DFT results

Crystal	Symmetry	Theory	Result
monoclinic Zn₂P₂Se₆	No. 12	r2SCAN+rVV10	calculated density 4.81 g cm⁻³; energy above the lowest-energy combination of other phases -11 meV atom⁻¹; cohesive energy of the solid 3.04 eV/atom
orthorhombic LiCaCd	No. 63	DFT-r2SCAN	net spin moment 0.00 μ_B/atom
rhombohedral Pb₃SnSe₃I₂	No. 160	r2SCAN+rVV10	enthalpy of formation -0.61 eV/atom
orthorhombic MgCrMoO₄	No. 74	r2SCAN+U	maximum local moment m_max 2.46 Bohr magnetons; magnetisation μ_0M 0.00 T; energy by which FM order is favored over the best competing order -126 meV per magnetic atom